First-principles data

* substitutional Cu–V_Al pair diffusion along the Σ3 (112)[1-10] symmetric tilt grain boundary in CsCl-type RhAl: DFT-PBEsol (remark: not checked against measurements) E_seg relative to the same defect in bulk RhAl (negative = bound) 0.22 eV